With DD-RSH-CAM, we obtain for a substitutional Pt impurity at the Ga site in zinc-blende GaSb a Pt–Sb nearest-neighbour bond length for charge 0 of 2.54 Å, a Pt displacement from the ideal lattice site, charge state 0 of 0.11 Å, a Pt–Sb nearest-neighbour bond length for charge -1 of 2.54 Å, a Pt displacement from the ideal lattice site, charge state -1 of 0.05 Å, a Pt–Sb nearest-neighbour bond length for charge -2 of 2.53 Å and a Pt displacement from the ideal lattice site, charge state -2 of 0.04 Å.